Calculated properties

## fluorite-type nickel disilicide, (111) slab, 15.6 Å slab
PW91 results
work function: 4.63 eV
experimental value: NiSi2 (Fm-3m): work function = 5.03 eV

## Cu1 Na2 O2 in Immm, no. 71, (010) slab, 6.8 Å slab
r²SCAN results
remark: doubtful
work function: 3.25 eV

## niobium disilicide, slab cut parallel to the (0001) plane, thickness ~9 Å, Ti replacing the outermost Nb atoms
LDA results
work function: 4.12 eV

## tantalum phosphide in P-6m2, no. 187, (11-20) slab, 11.5 Å slab
GGA-PBEsol results
work function: 4.22 eV

## HfSnS2Se2 in P2/m, sheet, 2 layers
PBE+D3(BJ) results
work function: 5.91 eV

## tungsten mononitride in P6_3/mmc, no. 194, (10-10) slab, 4.9 Å slab
GGA-PBEsol results
work function: 4.94 eV
experimental value: WN (phase not stated): work function = 5 eV

## niobium phosphide in I4_1md, no. 109, (110) slab, 8.2 Å slab
GGA-PBE results
work function: 3.93 eV

## Ge1 Hf1 Si3 Ti1 in C2, no. 5, (100) slab, 8.6 Å slab
r²SCAN results
work function: 4.09 eV

## fluorite-type CoSi2 in Fm-3m, (111) surface, 15.3 Å film
vdW-DF-cx results
work function: 5.22 eV
experimental value: CoSi2 (Fm-3m): work function = 4.55 eV (polycrystal)

## ZrTiTe2Se2, sheet
r2SCAN+SOC results
work function: 5.12 eV

## As1 Nb1 P1 in C2/m, no. 12, (100) slab, 15.8 Å slab
r²SCAN results
work function: 3.74 eV

## O4 Ta1 V1 in Cmmm, no. 65, (010) slab, 10.0 Å slab
GGA-PBEsol results
work function: 4.74 eV

## calcium digermanide in P6_3mc, no. 186, (10-10) slab, 6.9 Å slab
GGA-PBEsol results
work function: 4.41 eV

## Al1 N3 Zr2 in I4/mmm, no. 139, (001) slab, 13.3 Å slab
r²SCAN results
work function: 2.60 eV

## C49 titanium disilicide in Cmcm, no. 63, (100) slab, 3.5 Å slab
GGA-PBEsol results
work function: 4.43 eV
experimental value: TiSi2 (Fddd): work function = 3.95 eV

## 4Hb-TaSe2 in P63/mmc, sheet, 5 layers
LDA results
work function: 4.99 eV

## Cu1 Ir2 in I4/mcm, no. 140, (101) slab, 3.5 Å slab
GGA-PBE results
work function: 4.76 eV

## FeB-type zirconium monosilicide, (100) slab, 3.5 Å slab
LDA results
work function: 3.35 eV

## Ag1 As2 Co1 in P-3m1, no. 164, (11-20) slab, 7.6 Å slab
GGA-PBE results
work function: 4.77 eV

## rhombohedral bismuth in R-3m, no. 166, (11-20) slab, 13.8 Å slab
RPBE results
work function: 3.94 eV
experimental value: Bi (R-3m): work function = 4.4 eV (average over several experimental determinations)

## ScCoTeSe in P3m1, (11-20) surface, 5.5 Å film
LDA results
work function: 4.22 eV

## Nb1 Si4 Ti1 in Amm2, no. 38, (010) slab, 3.5 Å slab
GGA-PBEsol results
work function: 4.70 eV

## RuCo6 in C2/m, (100) surface, 3.9 Å film
GGA-PBEsol results
work function: 4.60 eV

## Mo1 Ta1 in Cmmm, no. 65, (100) slab, 11.3 Å slab
r²SCAN results
work function: 3.83 eV